Computed values

Q: What does DFT-r2SCAN give for β-Ga2O3 (C2/m) with Pb on 1.67% of the Ga sites (6.3×10²⁰ cm⁻³) (periodic array of neutral dopants, site beside 6 O, at the undoped r2SCAN lattice, site symmetry m, no spin-orbit coupling) (remark: not checked against measurements; another form is close in energy, and other methods may prefer it; the conduction band edge is ill-defined)?
A: The shift on doping of the lowest level into which the conduction band edge splits (minority spin) is -0.472 eV, the spectral weight of the lowest level into which the conduction band edge splits (minority spin) is 56 %, the shift on doping of the second-lowest level into which the conduction band edge splits (minority spin) is 0.469 eV and the spectral weight of the second-lowest level into which the conduction band edge splits (minority spin) is 43 %.

Task: estimate the HSE06 on r²SCAN geometries result for Bi-substituted Si3Ge (P-4m2, 3.12% of Ge atoms replaced, dopant density 3.8×10²⁰ cm⁻³) (ordered alloy, periodic array of neutral dopants, at the undoped r2SCAN lattice, no spin-orbit coupling) (remark: not checked against measurements).
Answer: shift on doping of the lowest level into which the conduction band edge splits -0.157 eV, spectral weight of the lowest level into which the conduction band edge splits 87 %, shift on doping of the second-lowest level into which the conduction band edge splits 0.234 eV and spectral weight of the second-lowest level into which the conduction band edge splits 8 %